Within transition-state theory on rev-vdW-DF2//r²SCAN+rVV10, the reaction O-H* + HfI4 → O-HfI3* + HI at a full inhibitor layer of bis(dimethylamino)dimethylsilane (bound by SiMe2(NMe2)2 + H* → SiC4H12N* + C2H7N; 1.7 per nm²), less one molecule per cell, on a-HfO₂ with a surface OH coverage of 6.7 per nm² (surface cell area 1.19 nm², p = 10 Pa) (remark: not checked against measurements; from a constrained structure, not a true saddle; one patch of a glass that a learned potential made; other bonds change too; the top may be a constrained point on the way into the layer; with estimated vibrations) is found to have a log10 of the reverse rate constant in s⁻¹ at 250 °C of 3.1.